Computed values

| compound | space group | system | method | result |
|---|---|---|---|---|
| monoclinic ordered Hf0.25Zr0.25Ti0.5S2 | P2/m | Cl_S (site 3 of 4), doped with 12.5% chlorine | PBE+D3(BJ) | calculated energy gap between occupied and unoccupied states 0.000 eV |
| rhombohedral In1 Sb1 Se1 Te2 | R3m | - | r²SCAN+D3(BJ) | calculated energy gap between occupied and unoccupied states 0.000 eV |
| trigonal Al1 Ga2 In3 P6 | P3m1 | Al_In^{0} (site 3 of 3), 36 atoms per supercell | HSE06@PBE | calculated energy gap between occupied and unoccupied states 1.582 eV |
| 2H-WS2 | P63/mmc | N substituting for S, under +2% of biaxial strain in the (0001) plane, 1 in 16 | vdW-DF-C09 | calculated energy gap between occupied and unoccupied states 0.000 eV |
| trigonal ordered Hf0.75Zr0.25S0.75Se1.25 | P3m1 | - | PBE+D3(BJ) | calculated energy gap between occupied and unoccupied states 0.123 eV |
| orthorhombic ordered Cd0.25Hg0.75Se0.5Te0.5 | Cmm2 | Bi_Te, 1 out of 8 | DFT-r2SCAN | calculated energy gap between occupied and unoccupied states 0.000 eV |
| tetragonal As4 Cs1 F13 | I-4 | V_F^{0} (site 2 of 4), 36 atoms per supercell | HSE06@PBE | calculated energy gap between occupied and unoccupied states 2.700 eV; total magnetization of the cell 1 Bohr magnetons; maximum local spin moment 0.342 Bohr magnetons |
| trigonal Te | P3_221 | - | DFT-HSE06 | calculated energy gap between occupied and unoccupied states 0.079 eV |